Calculated properties

With optB88-vdW on rev-vdW-DF2 geometries, we obtain for an ordered monolayer of the alkyne C10H18 (R-C≡CH → RCC* + ½ H2, R = octyl) on (110) face of bare molybdenum (4.09 molecules per nm², 2 per cell) (remark: this kind of calculation missed its lab check; such changes were mostly too negative; noisy by about 0.05 eV) a change in work function on coating of -0.82 eV. Calculations on an ordered monolayer of the carboxylic acid C5H10O2 (R-COOH → RCOO* + H*, R = butyl, H* on a surface anion) on clean Cu2O(111) (3.23 molecules per nm², 1 per cell) with rev-vdW-DF2 (remark: this kind of calculation missed its lab check; such changes were mostly too negative; a non-stoichiometric surface may be more stable; includes a rearrangement of the surface) yield a change in work function on coating (the step in the vacuum level, with no band bending) of -0.75 eV. Calculations on an ordered monolayer of the sulfonic acid C12H26O3S (R-SO3H → RSO3* + ½ H2, R = dodecyl) on (110) face of bare tungsten (4.72 molecules per nm², 1 per cell) with r²SCAN+rVV10 on rev-vdW-DF2 geometries (remark: this kind of calculation missed its lab check; such changes were mostly too negative) yield a change in work function on coating of -3.59 eV. Calculations on an ordered monolayer of the carboxylic acid C5H10O2 (R-COOH → RCOO* + ½ H2, R = butyl) on clean TiN(100) (4.48 molecules per nm², 2 per cell) with r²SCAN+rVV10 on rev-vdW-DF2 geometries (remark: this kind of calculation missed its lab check; such changes were mostly too negative) yield a change in work function on coating of 0.21 eV.